First-principles data

Calculations on Co_Fe (site 2 of 2) in Al₄Fe₈U in I4/mmm, #139 (6.25% Co) with BEEF-vdW (remark: doubtful) yield a density of states within about 0.4 eV of the Fermi level of 1.012 states/eV per atom, a spin polarisation near the Fermi level of -23.52 % and a largest spin moment on one atom of 2.105 μB.

Calculations on Hᵢ[0] in BiPtBa in P6̄m2, #187 (24-atom cell) with DFT-r2SCAN yield a density of states within about 0.4 eV of the Fermi level of 0.592 states/eV per atom.

Calculations on CdAl₅Ni₂Pt₃Co in P1, #1 (far pair) with r²SCAN+rVV10 (remark: not the ground state) yield a density of states within about 0.4 eV of the Fermi level of 0.333 states/eV per atom, a spin polarisation near the Fermi level of -6.85 %, a net spin moment of the cell of 3.248 μB and a largest spin moment on one atom of 1.575 μB.

Calculations on Co3Cu3Al8 in P-1 with DFT-r2SCAN yield a density of states within about 0.4 eV of the Fermi level of 0.354 states/eV per atom.

With DFT-PBEsol, we obtain for Br_S (5-fold site) in SnMn₂S₄ in Cmmm, #65 (1 in 16) a density of states within about 0.4 eV of the Fermi level of 0.161 states/eV per atom, a net spin moment of the cell of 0.000 μB and a largest spin moment on one atom of 4.135 μB.

Calculations on Al_Pt (next to 12 Pt) in PdPt₇ in Fm3̄m, #225 (1 in 28) with DFT-HSE06 yield a density of states within about 0.4 eV of the Fermi level of 1.004 states/eV per atom.

Calculations on Cl_S (site 1 of 4) in Zr₂Hf₃S₈Te₂ in P3̄m1, #164 (1 in 32) with BEEF-vdW yield a density of states within about 0.4 eV of the Fermi level of 0.261 states/eV per atom.

Calculations on Sc_Mo in MoBaO₃ in P6₃/mmc, #194 (1 in 8) with DFT-r2SCAN yield a density of states within about 0.4 eV of the Fermi level of 0.381 states/eV per atom.